Calculated properties

| crystal | symmetry | case | theory | remark | surface energy per unit area [J/m²] | measured |
|---|---|---|---|---|---|---|
| Ge₆SiC(112̄0) surface | P3m1, trigonal | thickness t = 7.6 Å | PBEsol | - | 0.79 | - |
| PbMgSe₂(112̄0) surface | R3̄m, rhombohedral | thickness t = 8.1 Å | PBEsol | - | 0.46 | - |
| FeCo2 | P-3m1 | (0001) surface, 18.5 Å film | PBE | - | 2.25 | - |
| InGaAsSb(112̄0) surface | P3m1, trigonal | thickness t = 10.7 Å | PBEsol | - | 0.47 | - |
| YPaO4 | I41/amd | (110) surface, 5.7 Å film | PBEsol | - | 1.39 | - |
| Co₃Ge₂(112̄0) surface | P6̄m2, hexagonal | thickness t = 3.9 Å | PBEsol | - | 1.62 | - |
| SrLaGaO₄(100) surface | I4mm, tetragonal | thickness t = 5.8 Å | PBE | doubtful: it includes the strain energy of another functional's geometry | 1.14 | - |
| Na3As-type Rb₃As(0001) surface | - | thickness t = 21.8 Å | PET-OMat-S (machine-learned potential) | - | 0.14 | - |
| alpha-NaHg(001) surface | - | thickness t = 8.0 Å | PBE | - | 0.26 | - |
| GaAlP₂(112̄0) surface | P3m1, trigonal | thickness t = 3.8 Å | PBE+D3(BJ) | doubtful: it includes the strain energy of another functional's geometry | 0.88 | - |
| wurtzite AlP(101̄0) surface | P6₃mc, hexagonal | thickness t = 6.7 Å | CHGNet 0.3.0+D3(BJ) (machine-learned potential) | - | 0.74 | - |
| MgGeO₃(100) surface | C2/m, monoclinic | thickness t = 5.3 Å | MACE-MPA-0+D3(BJ) (machine-learned potential) | - | 1.07 | - |
| fct FePt(101) surface | - | thickness t = 4.4 Å | MEAM (force field) | - | 2.27 | - |
| Al₅PAs₄(112̄0) surface | R3m, rhombohedral | thickness t = 8.0 Å | r2SCAN | doubtful: it includes the strain energy of another functional's geometry | 0.87 | - |
| CsCuO | Cmcm | (100) surface, 8.9 Å film | PET-OMat-S (machine-learned potential) | - | 0.21 | - |
| In₂AlP₃(112̄0) surface | P3m1, trigonal | thickness t = 6.2 Å | PBE | - | 0.69 | - |
| AlCu(112̄0) surface | R3̄m, rhombohedral | thickness t = 5.5 Å | MACE-MPA-0 (machine-learned potential) | - | 1.07 | - |
| In₃AlGaN₂Sb₃(010) surface | Cm, monoclinic | thickness t = 4.0 Å | PET-MAD-S 1.6 (machine-learned potential) | - | 0.27 | - |
| GdN | Fm-3m | (001) surface, 19.7 Å film | PBE | doubtful: it includes the strain energy of another functional's geometry | 0.81 | - |
| VIrO4 | Cmmm | (100) surface, 12.6 Å film | RPBE | doubtful: it includes the strain energy of another functional's geometry | 0.73 | - |
| hcp Ag | P63/mmc | (0001) surface, 12.0 Å film | LDA | doubtful: it includes the strain energy of another functional's geometry | 1.16 | Ag (Fm-3m): mean surface energy = 1.14 J/m² (crystal-vapour) |
| TiNbO₄(100) surface | Cmmm, orthorhombic | thickness t = 16.6 Å | PBE | doubtful: it includes the strain energy of another functional's geometry | 0.64 | - |
| TiSe(101̄0) surface | P6₃/mmc, hexagonal | thickness t = 8.7 Å | SevenNet-l3i5 (machine-learned potential) | - | 0.50 | - |
| LiAuSn(112̄0) surface | P6₃/mmc, hexagonal | thickness t = 9.5 Å | SevenNet-l3i5 (machine-learned potential) | - | 0.43 | - |
| GeSb₂Te₄(101̄1) surface | R3̄m, rhombohedral | thickness t = 3.8 Å | PBEsol | - | 0.43 | - |
| InBNP(112̄0) surface | R3m, rhombohedral | thickness t = 8.5 Å | PBE | - | 0.82 | - |
| GeS(112̄0) surface | R3m, rhombohedral | thickness t = 5.6 Å | PBEsol | - | 0.44 | - |
| B27 TiSi(010) surface | - | thickness t = 7.2 Å | WC | doubtful: it includes the strain energy of another functional's geometry | 2.21 | - |
| W₃Mo(010) surface | Cmmm, orthorhombic | thickness t = 8.9 Å | LDA | - | 3.51 | - |
| MgCd₂Te₃(112̄0) surface | P3m1, trigonal | thickness t = 9.3 Å | LDA | doubtful: it includes the strain energy of another functional's geometry | 0.38 | - |
| KSrCO₃F(112̄0) surface | P6̄m2, hexagonal | thickness t = 10.5 Å | r²SCAN+D3(BJ)-ATM | - | 0.58 | - |
| Ce2O3 | P-3m1 | (0001) surface, 5.9 Å film | PBEsol | - | 0.81 | - |